Computed values

Formula; Symmetry; Case; Method; Remark; E_form [eV]
Sc3O; P6322; neutral C interstitial, 24-atom cell, O-rich; r2SCAN; -; -1.47
cubic Ti₆Rh₇Al₁₆; Fm3̄m, no. 225; neutral vacancy on the Ti sublattice (VTi), supercell size: 29 atoms, reference: pure elements; r2SCAN; -; 2.81
SnSiGe2; P-4m2; neutral Sn vacancy, 32-atom cell, from the pure elements; PBEsol; doubtful; 1.73
triclinic InGaBAs₃; P1, no. 1; neutral In-on-Ga antisite (InGa) (site 1 of 2), supercell size: 24 atoms, reference: pure elements; AM05; doubtful: it includes the strain energy of another functional's geometry; 0.28
triclinic Pb₃S₂Te; P1̄, no. 2; neutral vacancy on the Pb sublattice (VPb) (next to 5 S and 1 Te), supercell size: 24 atoms, reference: pure elements; PBEsol; -; 2.22
tetragonal Ca₂ScPt₇P₃; I4̄m2, no. 119; neutral vacancy on the Pt sublattice (VPt) (site 1 of 4), supercell size: 26 atoms, reference: pure elements; r²SCAN+D3(BJ)-ATM; doubtful: it includes the strain energy of another functional's geometry; 2.41
InB4N4P; R3m; neutral N-on-P antisite, 40-atom cell, from the pure elements; PBEsol; -; -1.64
orthorhombic Mn₂Zn₅Ga; Pbam, no. 55; neutral H in an interstitial position (Hᵢ), supercell size: 32 atoms, reference: pure elements; r²SCAN+rVV10; -; 0.65
monoclinic Ga₈N₇P; Cm, no. 8; neutral vacancy on the N sublattice (VN) (site 2 of 5), supercell size: 32 atoms, reference: pure elements; r2SCAN; -; 3.02
GaAl6As7; I-4m2; neutral As vacancy (site 2 of 4), 28-atom cell, from the pure elements; r2SCAN; -; 4.28
tetragonal CrPd₆Sn; P4/mmm, no. 123; neutral Pd-on-Cr antisite (PdCr), supercell size: 32 atoms, reference: pure elements; PBEsol; -; 0.18
hexagonal LaNi₃Cu₂; P6/mmm, no. 191; neutral vacancy on the La sublattice (VLa), supercell size: 36 atoms, reference: pure elements; r2SCAN; -; 3.85
TaNb5As2P4; P1; neutral P-on-Ta antisite, 48-atom cell, from the pure elements; PBEsol; -; 4.13
monoclinic Ga₅N₂PAs₂; Cm, no. 8; neutral vacancy on the N sublattice (VN) (site 1 of 2), supercell size: 30 atoms, reference: pure elements; r2SCAN; -; 1.23
orthorhombic Hf₃NbCN₂; Imm2, no. 44; neutral vacancy on the Nb sublattice (VNb), supercell size: 35 atoms, reference: pure elements; r²SCAN-L; doubtful: it includes the strain energy of another functional's geometry; 3.23
tetragonal HfTi₄C₅; I4/m, no. 87; neutral vacancy on the Ti sublattice (VTi), supercell size: 40 atoms, reference: pure elements; optB88-vdW; doubtful: it includes the strain energy of another functional's geometry; 8.61